Crystal  Case  Functional  Remark  Result
bare C54-TiSi₂(001) slab  (1,3-cyclohexadiene)(p-cymene)ruthenium adsorbed, supercell area of 1.57 nm²  r2SCAN+rVV10  the adsorbed molecule has a nearly broken bond; the slab has a lower form  supercell dipole moment change due to adsorption, positive when the positive end points to the vacuum 0.50 e Å; adsorption-induced work function change -0.61 eV; vibrational zero-point term in the adsorption energy -0.07 eV; molar entropy of adsorption (harmonic) at 250 °C and 1 bar -226 J/(mol K)
(100) silicon with a 2×1 dimer reconstruction and every dimer atom singly Cl-terminated  etch step (*Si)2(*SiCl)SiCl + HCl(g) → (*Si)2SiCl2 + *SiHCl (HCl breaking the Si-Si dimer bond; biaxially strained by +2%), in-plane cell area of 1.23 nm²  HSE06-D3(BJ)//r2SCAN+rVV10 with a ωB97M-V cluster correction  not checked against measurements  initial-state adsorption energy Ead (negative for binding) -0.14 eV; reaction energy from separated reactants to product -0.43 eV